First-principles data

r2SCAN+rVV10 run on orthorhombic CrB4 (101) on cubic Ge (100) finished: d_min (film–substrate) = 2.32 angstrom, interfacial dipole = 0.51 eV
r2SCAN+rVV10 run on C2/m CuAl(11-2) on I-42d CuInTe2(110) finished: d_min (film–substrate) = 2.47 angstrom, interfacial dipole = -0.08 eV